| crystal | symmetry | system | theory | result |
|---|---|---|---|---|
| AgPdF6(001) slab | P-1, no. 2 | terminated by a half layer of Ag over 3 F | DFT (r2SCAN) | tensile surface stress τ averaged over in-plane directions -0.6 N/m |
| Ge7Si25 | P1 | Ge vacancy, site 1a at 1.0 0.99 0.25 | hybrid DFT (HSE06) | ε(-1/0) − Ev 0.67 eV; Ec − ε(-1/0) 0.40 eV; ε(-2/-1) − Ev 0.92 eV; Ec − ε(-2/-1) 0.14 eV |